Formula  Symmetry  Case  Method  Result
Sr3Sc4O9  R3  -  LDA  computed widest gap near the Fermi level 3.486 eV; computed gap between filled and empty levels 3.486 eV
ScAgV$_{2}$O$_{7}$ (scandium silver vanadium oxide)  C2, No. 5  vanadium-site molybdenum (Mo$_{\mathrm{V}}$), substituted fraction x = 1/6  r²SCAN  net spin moment of the cell 1 μB; largest spin moment on one atom 0.398 μB
Ba-In-Ga compound BaIn$_{2}$Ga$_{2}$  I4/mmm, No. 139  -  MACE-MPA-0 (machine-learned potential)  lowest optical phonon at the zone centre (negative if imaginary) 42.72 cm⁻¹
WMoIrAg  Pmm2  -  r²SCAN  lattice constant a 2.756 Å; lattice constant b 4.499 Å; lattice constant c 10.01 Å